[PET-OMat-S (machine-learned potential)] V5MnRu6 in Cmmm, (010) surface, 6.3 Å film (remark: not the ground state): surface energy γ = 2.5 J/m2
[PET-MAD-S 1.6 (machine-learned potential)] InBNP in Cm: formation enthalpy = 0.1 eV/atom
[r²SCAN] strontium calcium iridium silicide SrCaIr2Si2 in P4mm: length of lattice vector a = 4.094 Å, cell length c = 7.913 Å
[r²SCAN] intermetallic Nb14WFe in P4/mmm, neutral niobium-site vacancy (site 4 of 5), supercell of 32 atoms: average nearest-neighbor outward relaxation at the defect site = -0.113 Å, largest displacement of a host atom = 0.117 Å
[r²SCAN+SOC] tantalum tungsten molybdenum nitride Ta2W3MoN6 in P3m1, neutral nitrogen-site vacancy (next to 4 W), supercell of 48 atoms: density of states N(E) averaged over approximately EF ± 0.4 eV = 0.527 states/eV per atom
[MACE-MPA-0 (machine-learned potential)] yttrium indium aluminum nitride YInAlN3 in P21, neutral antisite aluminum on the yttrium sublattice, 36-atom supercell, elemental reference states: formation energy = 1.1 eV
[r²SCAN+rVV10+SOC] intermetallic NiAl in I41/amd, gold-for-nickel substitution, 1 out of 18: density of states N(E) averaged over approximately EF ± 0.4 eV = 0.246 states/eV per atom
[r²SCAN-L] Hf3NbCN2 in Imm2, neutral carbon-site vacancy, 35-atom supercell, elemental reference states (remark: doubtful: it includes the strain energy of another functional's geometry): formation energy = 1.4 eV
[PBEsol] intermetallic Mo5WIr4Ni2 in Cm: atomic volume = 14 Å³ per atom
[HSE06] (001) AgBS2 surface in C2/c, 4.6 Å slab: surface energy γ = 0.2 J/m2
[r²SCAN+D3(BJ)-ATM] pseudowollastonite-type SrSiO3, silver-for-strontium substitution (site 2 of 2), 1 out of 6: calculated largest gap near EF = 3.664 eV, calculated highest occupied to lowest unoccupied eigenvalue gap = 0.952 eV
[HISS] Hf3Pt2PdZnIn2 in Cm, neutral Zn interstitial, 27-atom cell: density of states N(E) averaged over approximately EF ± 0.4 eV = 0.223 states/eV per atom
[r²SCAN] MgZnO2 in Pmc21, (010) surface, 16.8 Å film: mean nearest-neighbour (NN) spacing = 1.941 Å, film thickness measured between the outermost atomic centers = 14.94 Å, minimum nearest-neighbour distance = 1.879 Å
[PBEsol+SOC] (110) intermetallic VWFe2 surface in P4/mmm, 3.9 Å slab (remark: doubtful): magnetic moment per atom = 0.2 Bohr magnetons per atom
[r²SCAN] 3R-CuInO2, beryllium-for-indium substitution, 1 out of 7: substitution energy = 0.0 eV
[LDA] hafnium zirconium niobium nitride HfZr5NbN7 in R3m, neutral antisite hafnium on the zirconium sublattice (site 4 of 5), supercell of 42 atoms: density of states N(E) averaged over approximately EF ± 0.4 eV = 0.333 states/eV per atom
[r²SCAN0] Na4Zn2TiSnS2Se6 in Cm (remark: doubtful: it includes the strain energy of another functional's geometry): formation energy referenced to the Cm phases of Na2ZnSnSSe3 and Na2ZnTiSSe3 = 0.842 meV atom⁻¹
[r²SCAN] intermetallic MnNiZn4Cd2 in P4/mmm (remark: doubtful: it includes the strain energy of another functional's geometry): formation energy referenced to the P4/mmm phases of MnNiZn6 and MnNiCd6 = 70.21 meV atom⁻¹
[r²SCAN] Nb3MoAl4 in I4mm: atomic volume = 17 Å³ per atom
[r²SCAN+SOC] (110) intermetallic HfPt2Au surface in P4/mmm, 7.3 Å slab: work function = 4.8 eV
[r²SCAN] GaAl2N2As in P3m1, neutral nitrogen-site vacancy (site 1 of 4), supercell of 48 atoms: density of states N(E) averaged over approximately EF ± 0.4 eV = 0.128 states/eV per atom
[LDA] KH3O2 in P21/c, neutral oxygen-site vacancy (3-fold site), 24-atom supercell, elemental reference states (remark: doubtful: it includes the strain energy of another functional's geometry): formation energy = 4.3 eV
[r²SCAN] strontium palladium indium germanide Sr2Pd3InGe4 in C222, silicon-for-germanium substitution (site 2 of 3), 1 out of 12: density of states N(E) averaged over approximately EF ± 0.4 eV = 0.398 states/eV per atom
[MACE-MPA-0 (machine-learned potential)] platinum telluride Pt3Te8 in R-3: Voigt–Reuss–Hill shear modulus = 24.17 GPa, Young's modulus (Voigt–Reuss–Hill average) = 61.30 GPa, elastic stiffness c11 = 70.16 GPa, elastic stiffness c12 = 29.30 GPa, elastic stiffness c13 = 31.66 GPa, elastic stiffness c33 = 70.63 GPa